Simulation summary

* elementary step *SiOC(CH3)(CHC(CH3)(O)) → *acac + *Si over Ir(100), acac: acetylacetonate: r2SCAN+rVV10//rev-vdW-DF2 (remark: not checked against measurements) ΔE_rxn (species adsorbed separately) -0.32 eV
* CHCHCCCHCHCCH(a) → CHCCHCHCC(a) + C2H2(a) on the rhodium (100) surface: RPBE//rev-vdW-DF2 (remark: not checked against measurements) ΔE_rxn (species adsorbed separately) -0.35 eV